Computed values

When Lu3Ru2Cu (#123) is calculated with r2SCAN meta-GGA, the width of hyperbolic range is 0.00 eV and the mean interband ε2 from 800 to 2500 nm is 28.
We ran r2SCAN meta-GGA on Ba3PdAu (#38) and found that its width of hyperbolic range is 0.00 eV and its mean interband ε2 from 800 to 2500 nm is 25.
We ran r2SCAN meta-GGA on ScAg6Al6 (Immm) and found that its width of hyperbolic range is 0.00 eV and its mean interband ε2 from 800 to 2500 nm is 55.
When Ba3Ag2 (#139) is calculated with r²SCAN+rVV10, the width of hyperbolic range is 0.00 eV and the mean interband ε2 from 800 to 2500 nm is 21.
When Ca2Pt9Al16 (#71) is calculated with r2SCAN meta-GGA, the width of hyperbolic range is 0.00 eV and the mean interband ε2 from 800 to 2500 nm is 38.
We ran r2SCAN meta-GGA on Ca2CuZn3 (#69) and found that its width of hyperbolic range is 0.00 eV and its mean interband ε2 from 800 to 2500 nm is 20.
When La6GaSi2 (#71) is calculated with r2SCAN meta-GGA, the width of hyperbolic range is 0.00 eV and the mean interband ε2 from 800 to 2500 nm is 41.
We ran r2SCAN meta-GGA on Ca2LaIr (#62) and found that its width of hyperbolic range is 0.00 eV and its mean interband ε2 from 800 to 2500 nm is 31.
When Ca2Au5Zn5 (#47) is calculated with r2SCAN meta-GGA, the width of hyperbolic range is 0.00 eV and the mean interband ε2 from 800 to 2500 nm is 32.
When Mg3Cu8In (#160) is calculated with r2SCAN meta-GGA, the width of hyperbolic range is 0.00 eV and the mean interband ε2 from 800 to 2500 nm is 29.
When RhPtAl2 (#123) is calculated with r2SCAN meta-GGA, the width of hyperbolic range is 0.00 eV and the mean interband ε2 from 800 to 2500 nm is 22.
We ran r2SCAN meta-GGA on Ni12SnB5 (#71) and found that its width of hyperbolic range is 0.00 eV and its mean interband ε2 from 800 to 2500 nm is 54.